Calculated properties

With PBEsol, we obtain for the (001) surface of LaPd4Sn6 (I-42m, tetragonal) (5.0 Å slab) (remark: doubtful) a mean density of states in a window of roughly ±0.2 eV centred on E_F of 0.599 states/eV per atom. Calculations on Ba2AuCu (Amm2) with HSE03 yield a mean density of states in a window of roughly ±0.2 eV centred on E_F of 0.656 states/eV per atom and a Fermi velocity averaged over the Fermi surface of 4.627 10⁵ m/s. Calculations on the (10-10) surface of Ru4Rh (P-3m1) (9.3 Å film) with PBEsol yield a mean density of states in a window of roughly ±0.2 eV centred on E_F of 1.320 states/eV per atom. Calculations on a (100) film of TaCo2Ni (about 9 Å thick, with Ir for the outermost Co) with HISS yield a mean density of states in a window of roughly ±0.2 eV centred on E_F of 0.320 states/eV per atom, a spin polarisation of the electronic states near the Fermi level of -5.22 % and a largest on-site spin moment of 2.086 μB. With r2SCAN, we obtain for YAu2Al2 (I4/mmm) a mean density of states in a window of roughly ±0.2 eV centred on E_F of 0.446 states/eV per atom. With r2SCAN+SOC, we obtain for the (110) surface of MgAu7Al2 (I4/mmm, tetragonal) (8.5 Å slab) a mean density of states in a window of roughly ±0.2 eV centred on E_F of 0.283 states/eV per atom. With r2SCAN, we obtain for the (110) surface of TiAu2Al (Fm-3m, cubic) (4.5 Å slab) a mean density of states in a window of roughly ±0.2 eV centred on E_F of 0.919 states/eV per atom. With PBEsol, we obtain for AgInBi (F-43m, cubic) (remark: doubtful) a mean density of states in a window of roughly ±0.2 eV centred on E_F of 0.605 states/eV per atom and a Fermi velocity averaged over the Fermi surface of 8.203 10⁵ m/s. With PBEsol, we obtain for In2GaTe2Se (I4mm, tetragonal) a mean density of states in a window of roughly ±0.2 eV centred on E_F of 0.467 states/eV per atom. Calculations on the (10-10) surface of Y2RhGa3 (P6_3/mmc, hexagonal) (4.7 Å slab) with vdW-DF-C09 yield a mean density of states in a window of roughly ±0.2 eV centred on E_F of 0.936 states/eV per atom. With r2SCAN-L, we obtain for the (100) surface of BaAg2GaGe (P4/nmm, tetragonal) (9.1 Å slab) a mean density of states in a window of roughly ±0.2 eV centred on E_F of 0.644 states/eV per atom. With LDA, we obtain for the (100) surface of Co2ZrGe2 (I4/mmm, tetragonal) (7.5 Å slab) a mean density of states in a window of roughly ±0.2 eV centred on E_F of 1.155 states/eV per atom. Calculations on Hf4RhCu (P4/mmm, tetragonal) with r2SCAN yield a mean density of states in a window of roughly ±0.2 eV centred on E_F of 0.564 states/eV per atom. With r2SCAN, we obtain for the (100) surface of NiZrP2 (P4/nmm, tetragonal) (7.2 Å slab) a mean density of states in a window of roughly ±0.2 eV centred on E_F of 0.614 states/eV per atom. Calculations on the (100) surface of Y2Sc2Ge2N (I4/mmm, tetragonal) (4.3 Å slab) with r2SCAN yield a mean density of states in a window of roughly ±0.2 eV centred on E_F of 1.031 states/eV per atom. With PBEsol, we obtain for the (100) surface of CaRhSb2 (P4/nmm, tetragonal) (8.6 Å slab) (remark: doubtful) a mean density of states in a window of roughly ±0.2 eV centred on E_F of 0.294 states/eV per atom.